Crystal & Case & Method & Remark & Result \\
\hline
gas-phase oxidative addition Mo(CH2CHCH2)Cp(CO) + SiH4 → MoH(CH2CHCH2)(SiH3)Cp(CO) & - & r²SCAN-D4//ωB97X-D3(BJ) & the same calculation in ωB97M-V missed its lab check on transition metals' reaction enthalpies; the bond is only partly broken in the product & reaction enthalpy at 298 K -123.3 kJ/mol \\
gas-phase reaction AlHBr2 → AlBr + HBr & - & r²SCAN-D4//PBE0-D3(BJ) & the same calculation in ωB97M-V missed its lab check & reaction enthalpy at 298 K 229.4 kJ/mol \\
the gas-phase reaction AlH2(hmds) → AlH + SiMe3(NHSiMe3) & hmds: bis(trimethylsilyl)amido & PBE0-D3(BJ) & not checked against measurements & reaction enthalpy at 298 K 215.1 kJ/mol; reaction entropy at 298 K and 1 bar 153 J/(mol K) \\
gas-phase reaction ZnCl2 + H2S → ZnCl(SH) + HCl & - & r²SCAN-D4//PBE0-D3(BJ) & not checked against measurements & reaction enthalpy at 298 K 28.8 kJ/mol \\